First-principles data

The reaction O-H* + RuO4 → O-RuO3(OH)* at a full inhibitor layer of trimethoxy(phenyl)silane (bound by SiPh(OMe)3 + H* → SiC8H11O2* + CH4O; 2.1 per nm²) on non-crystalline SiO₂ with 4.1 surface OH groups per square nanometer (surface cell area 1.45 nm²) was studied in r2SCAN+rVV10 (remark: not checked against measurements; one patch of a glass that a learned potential made; the slab has a lower form), where its apparent activation energy relative to the separated reactants equals 0.84 eV, its E_a from the adsorbed state equals 1.37 eV, its ΔE_TS, inhibited minus uninhibited surface, each at its best site equals 0.20 eV and its ΔE_r for forming the adsorbed products from the non-interacting reactants equals 0.64 eV. The reaction [C5H8O2]H* + RuO4 → [C5H8O2]ORuO2(OH)* at a full inhibitor layer of pivalic acid (bound by tBuCOOH + NH2* → C5H9O2* + NH3; 3.4 per nm²), less one molecule per cell, on amorphous Si3N4 with 4.3 NH2 and 4.3 NH per nm² (1.16 nm² cell) was studied in optB88-vdW//r2SCAN+rVV10 (remark: not checked against measurements; an unconfirmed saddle; its edge-sharing tetrahedra may be unusually reactive; one patch of a glass that a learned potential made; the slab has a lower form), where its apparent activation energy relative to the separated reactants equals 0.47 eV and its E_a from the adsorbed state equals 1.30 eV. The reaction Hf(NMe2)4 → HfC8H24N4(H)* (in which the surface's O-H bond parts, with what it took from the surface in brackets; Hf(NMe2)4 = tetrakis(dimethylamido)hafnium) at a full inhibitor layer of 3-hexyne (bound by hexyne + H* → C6H11*; 2.5 per nm²), less one molecule per cell, on non-crystalline HfO₂ with 6.7 surface OH groups per square nanometer (surface cell area 1.19 nm²) was studied in optB88-vdW//r2SCAN+rVV10 (remark: not checked against measurements; an unconfirmed saddle; one patch of a glass that a learned potential made), where its apparent activation energy relative to the separated reactants equals -1.30 eV, its E_a from the adsorbed state equals 0.01 eV and its ΔE_TS, inhibited minus uninhibited surface, each at its best site equals 0.97 eV. The reaction O-H* + MoO2Cl2 → O-MoO2Cl* + HCl at a full inhibitor layer of acetic acid (bound by AcOH + OH* → C2H3O2* + H2O; 5.4 per nm²), less one molecule per cell, on non-crystalline Al₂O₃ with 7.2 surface OH groups per square nanometer (surface cell area 1.11 nm²) was studied in rev-vdW-DF2//r2SCAN+rVV10 (remark: not checked against measurements; one patch of a glass that a learned potential made; the reference layer relaxed to a lower form; the slab has a lower form), where its apparent activation energy relative to the separated reactants equals 0.47 eV, its E_a from the adsorbed state equals 1.36 eV, its ΔE_r for forming the adsorbed products from the non-interacting reactants equals -0.07 eV and its reaction energy to the fully separated products, referenced to the separated reactants equals 0.32 eV.